Calculated properties

[RPBE] fcc copper (111) junction containing 3 fluorine atoms per square nanometre at the interface, listed from the bottom up, close-packed rows parallel, the two leads aligned (remark: the same calculation in r2SCAN missed its lab check; an idealized interface; the parted faces rebuild): work of separation (at the weakest cut) = 1.50 J/m²
[RPBE] Σ9 (110)/(-7-78)[1-10] asymmetric tilt grain boundary in bcc W (remark: not checked against measurements): work of separation = 3.94 J/m²
[PBEsol] the fcc Rh(111) / 7.1 O atoms per nm² / fcc Rh(111) junction, listed from the bottom up, close-packed rows parallel, the two leads aligned (remark: the same calculation in r2SCAN missed its lab check; an idealized interface; a lower structure may exist): work of separation (at the weakest cut) = 2.63 J/m²
[PBEsol] bcc molybdenum (110) junction containing 12.5 boron atoms per square nanometre at the interface, listed from the bottom up, close-packed rows parallel (remark: the same calculation in r2SCAN missed its lab check; an idealized interface): work of separation (at the weakest cut) = 5.47 J/m²